Crystal; Space group; Theory; Result
SrSi(BO3)2; No. 148; r²SCAN+rVV10; "modulus of rigidity (G) 72 GPa; E 186 GPa"
GaAl3O6; No. 12; r2SCAN meta-GGA; "mass density 4.27 g/cc; ΔE vs. competing phases 12 meV atom⁻¹; energy of cohesion 6.06 eV per atom"
LiCuTe; No. 216; DD-r²SCANH with spin-orbit coupling; calculated E_gap 1.83 eV
KNaNi2Rh2AlSi3; No. 129; r²SCAN+rVV10; "mass density 4.53 g/cc; ΔE vs. competing phases 129 meV atom⁻¹; energy of cohesion 4.64 eV per atom; N(EF) 0.41 per eV per atom"
TlInTeO6 (201); No. 102; r²SCAN+rVV10; surface energy 1.35 J m⁻²
CsTlTe2; No. 140; r²SCAN+rVV10; "mass density 6.24 g/cc; ΔE vs. competing phases 11 meV atom⁻¹; energy of cohesion 2.73 eV per atom"
MgTa2N4; No. 148; r2SCAN meta-GGA; "mass density 6.80 g/cc; ΔE vs. competing phases 87 meV atom⁻¹; energy of cohesion 6.46 eV per atom"
Rh2InSn3; Fmm2; r2SCAN meta-GGA; "mass density 9.52 g/cc; ΔE vs. competing phases 66 meV atom⁻¹; energy of cohesion 4.22 eV per atom; N(EF) 0.44 per eV per atom"